Computed values

| Crystal | Case | Theory | Remark | Result |
|---|---|---|---|---|
| Ti on Zr's site in amorphous Cu50Zr50 | mean over sites | PBEsol on r2SCAN geometries | not checked against measurements; a learned potential made the glass; only 1 site gave a value | formation energy of the substitutional atom, bulk Ti and Zr references 0.24 eV |
| Ge substituted at the Ta position in non-crystalline Ta50C25N25 | mean over sites | r2SCAN | not checked against measurements; a learned potential made the glass | formation energy of the substitutional atom, bulk Ge and Ta references 3.03 eV |
| La on Ta's site in amorphous Ta40W35Si25 | mean over sites | r2SCAN | not checked against measurements; a learned potential made the glass; only 2 sites gave a value | formation energy of the substitutional atom, bulk La and Ta references 3.20 eV |
| Ir substituting for one Rh atom at a depth of 3.7 Å in Rh(100) | - | r2SCAN+rVV10 on rescaled rev-vdW-DF2 geometries | the same calculation in rev-vdW-DF2 missed its lab check on pure metals | Ir-for-Rh substitution energy vs. solid iridium and rhodium -0.07 eV |
| single substitutional Zn impurity in the surface plane of Ru(10-11) | - | rev-vdW-DF2 | this method missed its lab check on pure metals | Zn-for-Ru substitution energy vs. solid zinc and ruthenium -0.93 eV; energy of the impurity at this site relative to the same kind of site 4.4 Å deep (negative means more stable here) -1.43 eV |
| TiSi(210) slab with one Zr atom substituted at the Ti site 0.4 Å below its Si/Ti-terminated surface | axes b < c < a | BEEF-vdW on rescaled rev-vdW-DF2 geometries | the same calculation in rev-vdW-DF2 missed its lab check on pure metals | Zr-for-Ti substitution energy vs. solid zirconium and titanium -0.11 eV; energy of the impurity at this site relative to the same kind of site 5.1 Å deep (negative means more stable here) -0.08 eV |
| B substituted at the Ti position in non-crystalline Ti47N33O20 | mean over sites | RPBE on r2SCAN geometries | not checked against measurements; a learned potential made the glass | formation energy of the substitutional atom, bulk B and Ti references 2.58 eV |
| Rh in place of one W atom 4.4 Å below the W(110) surface | - | r2SCAN+rVV10 on rescaled rev-vdW-DF2 geometries | the same calculation in rev-vdW-DF2 missed its lab check on pure metals | Rh-for-W substitution energy vs. solid rhodium and tungsten 0.96 eV |
| Re on W's site in amorphous Ta40W35Si25 | mean over sites | RPBE on r2SCAN geometries | not checked against measurements; a learned potential made the glass; only 2 sites gave a value | formation energy of the substitutional atom, bulk Re and W references -0.38 eV |
| Ti substituting for one Si atom at a depth of 0.4 Å in Si-terminated ZrSi2(021) | axes c < a < b, Ti relaxes off the site | BEEF-vdW on rescaled rev-vdW-DF2 geometries | the same calculation in rev-vdW-DF2 missed its lab check on pure metals | Ti-for-Si substitution energy vs. solid titanium and silicon 1.42 eV; energy of the impurity at this site relative to the same kind of site 5.3 Å deep (negative means more stable here) -0.43 eV |
| Ti5Si3(0001) slab with one Sb atom substituted at the Ti site 1.1 Å below its Si/Ti-terminated surface | Sb relaxes off the site | rev-vdW-DF2 | this method missed its lab check on pure metals; not fully relaxed; metastable, as a structure with a displaced host atom lies over 1 eV lower | reaction energy of Sb-for-Ti substitution by SbH3 gas, with 3/2 H2(g) and solid Ti as by-products 0.15 eV; energy of the impurity at this site relative to the same kind of site 3.8 Å deep (negative means more stable here) -1.54 eV |
| Ti substituting for one Co atom at a depth of 3.8 Å in Co/Si-terminated CoSi2(110) | Ti relaxes off the site | BEEF-vdW on rescaled rev-vdW-DF2 geometries | the same calculation in rev-vdW-DF2 missed its lab check on pure metals; metastable, as the impurity lies lower away from the site | Ti-on-Co substitutional formation energy E_form with chemical potentials from the elemental solids (Co ferromagnetic) 1.76 eV |
| Sc substituting for one Al atom at a depth of 5.3 Å in Al-terminated Al3Ta(110) | - | r2SCAN+rVV10 on rescaled rev-vdW-DF2 geometries | the same calculation in rev-vdW-DF2 missed its lab check on pure metals | Sc-for-Al substitution energy vs. solid scandium and aluminum 1.19 eV |
| Zn on Ru's site in amorphous Ru50Ta50 | mean over sites | PBEsol on r2SCAN geometries | not checked against measurements; a learned potential made the glass; only 2 sites gave a value | formation energy of the substitutional atom, bulk Zn and Ru references 0.14 eV |
| Zn in place of one Ti atom 2.2 Å below the Ti(0001) surface | - | rev-vdW-DF2 | this method missed its lab check on pure metals; magnetic, but relaxed without spin | Zn-for-Ti substitution energy vs. solid zinc and titanium -0.23 eV; energy of the impurity at this site relative to the same kind of site 4.5 Å deep (negative means more stable here) 0.18 eV |
| N-terminated (10-11) surface of epsilon-phase TaN containing one Al-on-Ta point defect at a depth of 3.7 Å | - | r2SCAN+rVV10 on rescaled rev-vdW-DF2 geometries | the same calculation in rev-vdW-DF2 missed its lab check on pure metals | Al-for-Ta substitution energy vs. solid aluminum and tantalum 1.94 eV |
| I substituted for one Ti atom 4.2 Å below the TiN(100) surface | - | BEEF-vdW on rescaled rev-vdW-DF2 geometries | the same calculation in rev-vdW-DF2 missed its lab check on pure metals | formation energy of substitutional I on the Ti site relative to HI(g) − 1/2 H2(g) and Ti(s) 11.30 eV |
| H incorporated at one Si lattice site lying 4.2 Å under the mixed Ru/Si termination of CsCl-type RuSi(110) | H sits at the side of the vacancy, whose formation is included | r2SCAN+rVV10 on rescaled rev-vdW-DF2 geometries | the same calculation in rev-vdW-DF2 missed its lab check on pure metals | H-for-Si substitution energy vs. ½ H2(g) and bulk Si 1.82 eV |
| K substituted at the Ru position in non-crystalline Ru50Ti50 | mean over sites | PBEsol on r2SCAN geometries | not checked against measurements; a learned potential made the glass | formation energy of the substitutional atom, bulk K and Ru references 4.81 eV |
| In substituted at the Nb position in non-crystalline NbN | mean over sites | r2SCAN | not checked against measurements; a learned potential made the glass | formation energy of the substitutional atom, bulk In and Nb references 3.29 eV |
| Rh in place of one Al atom 5.4 Å below the Al-terminated Al3Ti(110) surface | - | r2SCAN+rVV10 on rescaled rev-vdW-DF2 geometries | the same calculation in rev-vdW-DF2 missed its lab check on pure metals | Rh-for-Al substitution energy vs. solid rhodium and aluminum -0.25 eV |
| Co(0001) (FM state) with Zr on one Co site 1.9 Å deep | - | rev-vdW-DF2 | this method missed its lab check on pure metals | Zr-on-Co substitutional formation energy E_form with chemical potentials from the elemental solids (Co ferromagnetic) 0.20 eV; energy of the impurity at this site relative to the same kind of site 4.0 Å deep (negative means more stable here) -0.09 eV |
| P substituted at the Ta position in non-crystalline Ta4N | mean over sites | PBEsol on r2SCAN geometries | not checked against measurements; a learned potential made the glass | formation energy of the substitutional atom, bulk P and Ta references -1.01 eV |
| V substituted at the Ti position in non-crystalline Ti38B25N37 | mean over sites | RPBE on r2SCAN geometries | not checked against measurements; a learned potential made the glass | formation energy of the substitutional atom, bulk V and Ti references 0.94 eV |
| P substituted at the Ni position in non-crystalline Ni50Ta50 | mean over sites | r2SCAN | not checked against measurements; a learned potential made the glass; only 2 sites gave a value | formation energy of the substitutional atom, bulk P and Ni references -1.14 eV |
| Nb substituting for one Co atom at a depth of 3.0 Å in Co/Si-terminated CoSi(100) | - | BEEF-vdW on rescaled rev-vdW-DF2 geometries | the same calculation in rev-vdW-DF2 missed its lab check on pure metals; the clean slab may be magnetic | Nb-on-Co substitutional formation energy E_form with chemical potentials from the elemental solids (Co ferromagnetic) 1.95 eV |
| Zr on W's site in amorphous W50Si20N30 | mean over sites | r2SCAN | not checked against measurements; a learned potential made the glass | formation energy of the substitutional atom, bulk Zr and W references -1.70 eV |
| Al-terminated γ-TiAl(110) with one Ti atom replaced by Pd at a depth of 1.3 Å | indices of the four-atom cell | r2SCAN+rVV10 on rescaled rev-vdW-DF2 geometries | the same calculation in rev-vdW-DF2 missed its lab check on pure metals; the slab may have a lower magnetic state | Pd-for-Ti substitution energy vs. solid palladium and titanium -0.50 eV; energy of the impurity at this site relative to the same kind of site 4.2 Å deep (negative means more stable here) -0.19 eV |
| Si-terminated (021) surface of C49-TiSi2 containing one Ir-on-Ti point defect at a depth of 1.3 Å | axes a < c < b | rev-vdW-DF2 | this method missed its lab check on pure metals; the real surface would probably be partly covered by its own adatoms | Ir-for-Ti substitution energy vs. solid iridium and titanium 1.30 eV; energy of the impurity at this site relative to the same kind of site 4.5 Å deep (negative means more stable here) -0.92 eV |
| Zr substituting for one Si atom at a depth of 1.9 Å in Si-terminated TaSi2(10-12) | Zr relaxes off the site | BEEF-vdW on rescaled rev-vdW-DF2 geometries | the same calculation in rev-vdW-DF2 missed its lab check on pure metals; a host atom moved far off its site | Zr-for-Si substitution energy vs. solid zirconium and silicon 1.95 eV; energy of the impurity at this site relative to the same kind of site 4.2 Å deep (negative means more stable here) 0.13 eV |
| S substituting for one Mo atom at a depth of 2.5 Å in Mo(111) | - | r2SCAN+rVV10 on rescaled rev-vdW-DF2 geometries | the same calculation in rev-vdW-DF2 missed its lab check on pure metals | E_sub (S from H2S(g) − H2(g), Mo to Mo(s)) 1.61 eV; energy of the impurity at this site relative to the same kind of site 5.2 Å deep (negative means more stable here) -0.07 eV |
| Si-terminated tetragonal WSi2(112) surface with one Si atom at 4.4 Å depth replaced by Zr | - | BEEF-vdW on rescaled rev-vdW-DF2 geometries | the same calculation in rev-vdW-DF2 missed its lab check on pure metals | Zr-for-Si substitution energy vs. solid zirconium and silicon 1.46 eV |